CCSD(T)//PBE0-D3(BJ) run on gas-phase reaction Ga(dmae) → Ga + dmae, dmae: 2-dimethylaminoethoxo (remark: not checked against measurements) finished: bond-breaking enthalpy at 298 K = 441.3 kJ/mol
ωB97M(2)//PBE0-D3(BJ) run on gas-phase reaction In(NMe2)(OH)2 → In(NMe2)(OH) + OH (remark: not checked against measurements) finished: bond-breaking enthalpy at 298 K = 359.5 kJ/mol
CCSD(T)//PBE0-D3(BJ) run on gas-phase reaction In(thd) → In + thd, thd: 2,2,6,6-tetramethyl-3,5-heptanedionato (remark: not checked against measurements; spin-orbit coupling is treated only roughly) finished: bond-breaking enthalpy at 298 K = 382.8 kJ/mol
ωB97M-V//PBE0-D3(BJ) run on gas-phase reaction Mo(OtBu)6 → Mo(OtBu)5 + OtBu (remark: not checked against measurements) finished: bond-breaking enthalpy at 298 K = 181.8 kJ/mol, Gibbs free energy of reaction at 298 K and 1 bar = 115 kJ/mol, Gibbs free energy of reaction at 500 K and 1 bar = 70 kJ/mol, Gibbs free energy of reaction at 700 K and 1 bar = 25 kJ/mol
ωB97M-V//PBE0-D3(BJ) run on gas-phase reaction Ru(CO)4(thf) → Ru(CO)3(thf) + CO, thf: tetrahydrofuran (remark: this method missed its lab check) finished: bond-breaking enthalpy at 298 K = 102.7 kJ/mol, Gibbs free energy of reaction at 298 K and 1 bar = 57 kJ/mol, Gibbs free energy of reaction at 500 K and 1 bar = 25 kJ/mol, Gibbs free energy of reaction at 700 K and 1 bar = -7 kJ/mol
PBE0-D3(BJ) run on gas-phase reaction SiCl4(NH2Me) → SiCl4 + MeNH2 (remark: not checked against measurements) finished: bond-breaking enthalpy at 298 K = 26.4 kJ/mol, ΔS_rxn at 298 K and 1 bar = 156 J/(mol K)
PBE0-D3(BJ) run on the gas-phase reaction Ir(MeCp)(C4H6) → Ir(MeCp) + butadiene, C4H6: butadiene (remark: not checked against measurements) finished: bond-breaking enthalpy at 298 K = 463.6 kJ/mol, ΔS_rxn at 298 K and 1 bar = 221 J/(mol K)
PBE0-D3(BJ) run on gas-phase reaction Rh(C5Me5)(chd) → Rh(C5Me5) + chd, chd: 1,3-cyclohexadiene (remark: not checked against measurements) finished: bond-breaking enthalpy at 298 K = 342.1 kJ/mol, ΔS_rxn at 298 K and 1 bar = 201 J/(mol K)
CCSD(T)//PBE0-D3(BJ) run on gas-phase reaction Si(NMe2)3(OSiH3) → Si(NMe2)2(OSiH3) + NMe2 (remark: not checked against measurements) finished: bond-breaking enthalpy at 298 K = 423.6 kJ/mol
CCSD(T)//PBE0-D3(BJ) run on gas-phase reaction GeH(NMe2)3 → Ge(NMe2)3 + H finished: bond-breaking enthalpy at 298 K = 341.4 kJ/mol
ωB97M(2)//PBE0-D3(BJ) run on gas-phase reaction Ir(CO)4 → Ir(CO)3 + CO (remark: not checked against measurements) finished: bond-breaking enthalpy at 298 K = 129.2 kJ/mol
ωB97M-V//PBE0-D3(BJ) run on gas-phase reaction Bi(hmds)3 → Bi(hmds)2 + hmds, hmds: bis(trimethylsilyl)amido (remark: not checked against measurements) finished: bond-breaking enthalpy at 298 K = 233.7 kJ/mol, Gibbs free energy of reaction at 298 K and 1 bar = 148 kJ/mol, Gibbs free energy of reaction at 500 K and 1 bar = 91 kJ/mol, Gibbs free energy of reaction at 700 K and 1 bar = 34 kJ/mol
ωB97M(2)//PBE0-D3(BJ) run on gas-phase reaction WF5(hmds) → WF5 + hmds, hmds: bis(trimethylsilyl)amido (remark: not checked against measurements) finished: bond-breaking enthalpy at 298 K = 367.9 kJ/mol
CCSD(T)//PBE0-D3(BJ) run on the gas-phase reaction Ti(OMe)4(NH3) → Ti(OMe)4 + NH3 (remark: not checked against measurements) finished: bond-breaking enthalpy at 298 K = 49.6 kJ/mol
CCSD(T)//PBE0-D3(BJ) run on gas-phase reaction InH2Br → InHBr + H (remark: not checked against measurements) finished: bond-breaking enthalpy at 298 K = 288.8 kJ/mol
CCSD(T)//PBE0-D3(BJ) run on gas-phase reaction AgCp → Ag + Cp (remark: not checked against measurements) finished: bond-breaking enthalpy at 298 K = 155.6 kJ/mol